DFT results

Task: estimate the PBEsol on r2SCAN geometries result for Cu at an interstitial site (Cu_i) in cubic WN (No. 221) (remark: not checked against measurements).
Answer: solution energy (against bulk Cu) 2.38 eV